Computed values

compound & symmetry & case & method & remark & result \\
\hline
rhombohedral MgCd$_4$Se$_3$Te$_2$ & R3m & (11$\bar{2}$0) facet, 8.8 Å slab & WC & - & electron affinity 3.96 eV \\
TiSe$_2$ & - & vanadium substitutional on Ti in a sheet, substituted fraction x = 1/12 & r²SCAN & doubtful & electron work function 5.56 eV \\
rock-salt KI & - & neutral O$_{\mathrm{i}}$, K-rich environment, 32 atoms per supercell & PBEsol & - & formation energy E$_f$ 0.41 eV \\
V2N & I41/amd & (110) surface, 5.6 Å film & PBEsol & - & electron work function 3.68 eV \\
cubic BaPbAlTaO$_6$ & F$\bar{4}$3m & - & MACE-MPA-0 (machine-learned potential) & - & formation energy per atom -2.76 eV atom⁻¹ \\
tetragonal TaNbRu$_2$ & P4/mmm & - & PBE & - & formation energy per atom -0.28 eV atom⁻¹ \\
hexagonal FeNiP & P$\bar{6}$2m & neutral Fe$_{\mathrm{Ni}}$, supercell size: 27 atoms, reference: pure elements & PBEsol & - & formation energy E$_f$ -0.01 eV \\
monoclinic CoGe & - & (100) facet, 17.4 Å slab & PBE & - & specific surface energy 1.68 J/m2 \\
tetragonal WMoN & I$\bar{4}$m2 & (100) facet, 4.2 Å slab & rSCAN & - & DOS near E$_F$ (about ±0.2 eV) 0.806 states/eV per atom \\
orthorhombic HfMoAs$_2$ & Imm2 & (010) facet, 5.3 Å slab & r²SCAN & - & electron work function 4.44 eV \\
trigonal RuCo$_2$ & P$\bar{3}$m1 & (0001) facet, 6.2 Å slab & vdW-DF-C09 & - & net magnetization 0.93 μB per atom \\
clinopyroxene MgGeO3 & C2/c & (001) surface, 10.3 Å film & LDA & doubtful: it includes the strain energy of another functional's geometry & specific surface energy 1.45 J/m2 \\
B2 LiPd & - & - & r²SCAN & - & DOS near E$_F$ (about ±0.2 eV) 0.282 states/eV per atom; mean Fermi speed 8.669 10⁵ m/s \\
Cr$_2$AsPS$_8$ & - & isolated sheet & PBEsol & - & net magnetization 0.50 μB per atom \\
monoclinic Sn$_4$Si$_4$C$_5$Ge$_3$ & Pm & - & r²SCAN & - & mean separation ⟨d⟩ between tin and its 2 closest neighbors 2.209 Å \\
rhombohedral Mg$_2$AsCl & R3m & (11$\bar{2}$0) facet, 8.7 Å slab & SCAN & - & VBM depth below vacuum 5.48 eV \\